NTiZr [C2/m], neutral nitrogen self-interstitial (N_i), 36-atom host supercell
functional: r2SCAN+SOC
mean density of states in a window of roughly ±0.4 eV centred on E_F: 0.563 states/eV per atom

CoSb3Zr5 [P63/mcm]
functional: TM
mean density of states in a window of roughly ±0.4 eV centred on E_F: 0.712 states/eV per atom

RuAl2 [Fddd]
functional: HSE12
calculated minimum direct band gap: 1.922 eV

rhombohedral BaTiO3 [R3m], H substituting for O, 1 in 21
functional: GGA-PBEsol
substitution energy: 3.92 eV

MoS2Se2Sn [P1], chlorine substituting for sulfur (ClS) (site 1 of 4), 1 out of 12
functional: rVV10
substitution energy: -1.16 eV

CsK3N8V4 [P-4m2]
functional: MACE-MPA-0 (machine-learned potential)
V/N: 17.9 Å^3/atom

MoN3Y [C2/c]
functional: HSE06
strong optical absorption onset E_onset at 10 μm⁻¹: 3.290 eV
optical reflectance for 589 nm light: 23.54 %
RI at 589 nm: 2.885
extinction coefficient at 589 nm: 0.000
RI at 193 nm: 2.258
extinction coefficient at 193 nm: 1.538

La2N3OTa [Immm], neutral vacancy on the nitrogen sublattice (VN) (next to 2 Ta), vs. pure elements, 35 atoms/cell
functional: SevenNet-l3i5+D3(BJ) (machine-learned potential)
formation energy E_f: 2.36 eV

O6PtSr2Ti [I4/m], (100) surface plane, 8.2 Å thick film
functional: HISS
calculated bandgap energy: 2.27 eV

Au5In2Sb2 [P-3m1], (0001) surface plane, 13.6 Å thick film
functional: r²SCAN
average nearest-neighbor distance: 2.789 Å
z_max − z_min of the slab's atomic positions: 12.61 Å
min. internuclear distance: 2.736 Å

θ-alumina [C2/m]
functional: LDA
calculated largest spacing between adjacent energy levels near the Fermi level: 4.639 eV
calculated E_LUMO − E_HOMO: 4.639 eV
lab value: band gap 7.4 eV (θ)

Au2GaZr [Fm-3m]
functional: PET-MAD-S 1.6 (machine-learned potential)
remark: without LO-TO splitting
top zone-centre optical mode: 139 cm⁻¹